Calculated properties

According to OFR2, the neutral nitrogen interstitial (N$_{i}$) in HfCo$_{2}$P$_{2}$ in P$\bar{3}$m1, #164 (30 atoms/cell) has an electronic density of states near the Fermi level (within about 0.4 eV) of 0.628 states/eV per atom.
At the DFT-r2SCAN level, neutral antisite palladium on the bismuth sublattice (Pd$_{Bi}$) in Ca$_{2}$Pd$_{3}$Bi in R$\bar{3}$m, #166 (24 atoms/cell) shows an electronic density of states near the Fermi level (within about 0.4 eV) of 0.400 states/eV per atom.